VAlO₄ (I4̄), hole-type charge carriers
functional: r2SCAN + spin-orbit coupling
absolute Seebeck coefficient S(T = 900 K) at doping level N = 1e+18 cm⁻³: 863 μV/K
absolute Seebeck coefficient S(T = 900 K) at doping level N = 1e+19 cm⁻³: 664 μV/K
absolute Seebeck coefficient S(T = 900 K) at doping level N = 1e+20 cm⁻³: 466 μV/K
absolute Seebeck coefficient S(T = 900 K) at doping level N = 1e+21 cm⁻³: 267 μV/K

Cs2KAl3F12 (R-3m)
functional: HSE06
high-frequency relative permittivity: 2.00
index of refraction (n): 1.42
birefringence δ: 0.001
sub-bandgap reflectance: 0.030
electronic polarizability: 16.2 Å³ per formula unit